When Mn3Al9Si (P63/mmc) is calculated with r2SCAN meta-GGA, the maximum local moment m_max is 1.94 μ_B, the saturation magnetization is 0.33 T, the magnitude of the spin polarisation of the Fermi-level density of states is 4 % and the energy gain of the FM state over the most stable alternative spin configuration is 8 meV per magnetic atom.